Calculated properties

With SevenNet-0 (machine-learned potential), we obtain for Cu2SeSO8 in Amm2 (remark: doubtful: the cell and its end members may not have kept one structure) a ΔE_mix vs. Cmcm CuSeO₄ and Cmcm CuSO₄ of 4.255 meV atom⁻¹.